{"compound": "orthorhombic Pd3Ca2O5", "space_group": "Cmmm", "system": "elements: metals", "method": "r2SCAN", "lowest energy change on exchanging the positions of two dissimilar atoms [eV]": 2.02}
{"compound": "NiCu12Ga3", "space_group": "P63/mmc", "method": "r2SCAN-L", "volume per atom [Å³/atom]": 12.1}
{"compound": "CdSb2", "space_group": "I4122", "method": "derived from HSE06, and from the study of doping limits (r2SCAN+rVV10, against HSE06's band edges)", "Fermi energy range ΔE_F between the two doping limits [eV]": 0.77}
{"compound": "triclinic Sn12Zn12As6P17N", "space_group": "P1", "method": "r2SCANh", "density [g/cm3]": 4.88}
{"compound": "hexagonal Pt3OsCo4(0001) surface", "space_group": "P-6m2", "system": "slab: large", "method": "r2SCAN", "ΔE_ads(H2O) at the r²SCAN level [eV]": -0.80, "ΔE_ads(NH3) at the r²SCAN level [eV]": -1.11, "adsorption energy of H2O relative to that of NH3 at the r²SCAN level [eV]": 0.30}
{"compound": "hexagonal CaF2", "space_group": "P-62m", "experiment": "CaF2 (fluorite, Fm-3m): formation enthalpy = -1228 kJ/mol (298.15 K)", "method": "r2SCAN+rVV10", "ΔH_f [eV per atom]": -4.26}
{"compound": "scheelite-type HfSiO4", "space_group": "I41/a", "method": "r2SCAN0", "magnetic moment [μ_B/atom]": 0.00}
{"compound": "tetragonal Au2Ir2Cr3", "space_group": "I4/mmm", "method": "r2SCAN", "bulk modulus K [GPa]": 174}
{"compound": "Ca3O(CO4)", "space_group": "Pnma", "system": "(011) surface", "method": "r2SCAN", "E_surf [J/m^2]": 0.79}
{"compound": "rhombohedral AlLaO3(11-20) surface", "space_group": "R-3c", "method": "band alignment (HSE06, as a correction to r2SCAN)", "remark": "about 1.3 eV less on a face of like energy", "HSE06 valence band offset (hole barrier) from cubic SiC [eV]": 0.94, "minimum band offset relative to cubic SiC at the most stable surface (HSE06) [eV]": 0.94}
{"compound": "orthorhombic ordered In0.25Al0.75Sb0.75As0.25", "space_group": "Pmc21", "method": "r2SCAN", "bulk modulus K [GPa]": 56}
{"compound": "orthorhombic BiBaO3", "space_group": "Pnma", "method": "PBEsol", "magnetic moment [μ_B/atom]": 0.00}